Simulation summary

the decomposition of adsorbed Si(CH$_{3}$)$_{3}$(OC(CH$_{3}$)(CHC(CH$_{3}$)(O))) to adsorbed acetylacetonate and adsorbed Si(CH$_{3}$)$_{3}$ on Mo(110) (acac: acetylacetonate) was studied in optB88-vdW//rev-vdW-DF2 (remark: not checked against measurements), where its reaction energy (each species adsorbed separately) equals -0.47 eV.
The reaction RuCpEt(CO)2 → C9H9O2Ru* + H* (by C-H scission; RuCpEt(CO)2 = dicarbonyl(cyclopentadienyl)(ethyl)ruthenium) on clean (0001) facet of Ru (1.01 nm² cell) was studied in rev-vdW-DF2//r2SCAN+rVV10 (remark: not checked against measurements), where its reaction energy (from the separated reactants to the adsorbed products) equals -3.07 eV.
the bond scission of adsorbed CH$_{3}$NH that gives CH$_{3}$* and NH* on the Al-terminated (110) surface of Al$_{3}$Ta was studied in rev-vdW-DF2 (remark: not checked against measurements), where its reaction energy (each species adsorbed separately) equals -0.28 eV.
SiH$_{3}$ transfer from adsorbed cyclo[CH(SiH$_{3}$)CHCHCHCH] to the Si-terminated (10$\bar{1}$1) surface of hexagonal MoSi$_{2}$ to leave adsorbed Cp was studied in optB88-vdW//rev-vdW-DF2 (remark: not checked against measurements), where its reaction energy (each species adsorbed separately) equals -0.10 eV.
Within RPBE//rev-vdW-DF2, the Langmuir–Hinshelwood step N$_{2}$H$_{4}$* + Cl* → NH$_{2}$NH* + HCl* on the (111) surface of Rh precovered with 4.0 Cl per nm² (1.01 nm² cell) (remark: not checked against measurements; an adsorbed state may be short-lived) is found to have a reaction energy (each species adsorbed separately) of 0.94 eV.
Within r2SCAN+rVV10, the reaction O-H* + Ru(cymene)(chd) → O-Ru(chd)(cymene·H)* (Ru(cymene)(chd) = (1,3-cyclohexadiene)(p-cymene)ruthenium) on SiOCH model surface of methylated a-SiO$_{2}$ (2.8 Si-CH$_{3}$/nm², 1.4 OH/nm²) (1.45 nm² cell) (remark: not checked against measurements; one patch of a glass that a learned potential made; the slab may have a lower form) is found to have a reaction energy (from the separated reactants to the adsorbed products) of -0.23 eV.
The reaction HCOOH → O2CH* + H* (by O-H scission) on clean (110) facet of W (1.13 nm² cell) was studied in optB88-vdW//r2SCAN+rVV10 (remark: not checked against measurements), where its reaction energy (from the separated reactants to the adsorbed products) equals -2.66 eV.
Within optB88-vdW//rev-vdW-DF2, the reaction Ni(EtCp)* → Ni(cyclo[C(CHCH3)CHCHCHCH])* + H* on Si-terminated NiSi2(111) (remark: this method puts whole depositions too far uphill; a bond is so stretched that an adsorbate may be little more than its pieces) is found to have a reaction energy (each species adsorbed separately) of -0.13 eV.
the surface reaction SiH$_{3}$OCH(CH$_{2}$N(CH$_{3}$)$_{2}$)(CH$_{3}$)(ads) → SiH$_{2}$OCH(CH$_{2}$N(CH$_{3}$)$_{2}$)(CH$_{3}$)(ads) + H(ads) on Cu(111) was studied in optB88-vdW//rev-vdW-DF2 (remark: not checked against measurements), where its reaction energy (each species adsorbed separately) equals -0.57 eV.
Within r2SCAN+rVV10, the reaction [C6H13S]* + HfCl4 → Cl* + [C6H13S]HfCl3 at a full inhibitor layer of hexanethiol (bound by HexSH + OH* → C6H13S* + H2O; 4.2 per nm²), less one molecule per cell, on amorphous HfO2 with 6.7 OH per nm² (1.19 nm² cell) (remark: not checked against measurements; in the adsorbed product the ligand only bridges to the surface; one patch of a glass that a learned potential made) is found to have a reaction energy (from the separated reactants to the adsorbed products) of -1.24 eV.
the reaction HCl* → Cl* + H* on Si-terminated CoSi2(111) precovered with 16.1 Si per nm² (1.12 nm² cell) was studied in rev-vdW-DF2 (remark: not checked against measurements), where its reaction energy (each species adsorbed separately) equals -1.45 eV.
the reaction MoCl5* + H* → MoCl4* + HCl* on Si-terminated Mo3Si(110) was studied in r2SCAN+rVV10//rev-vdW-DF2 (remark: this method puts whole depositions too far uphill), where its reaction energy (each species adsorbed separately) equals 0.68 eV.